Computed values

We ran DFT (r2SCAN) on TiSiC2 (P63mc) and found that its lattice parameter along the a axis is 3.228 Å, its unit-cell parameter c is 10.37 Å, its ρ is 3.549 g cm⁻³ and its ⟨d_NN⟩ is 1.916 Å.

When TaNb2HfC4 (P3m1) is calculated with DFT (LDA), the computed bandgap energy is 0.00 eV.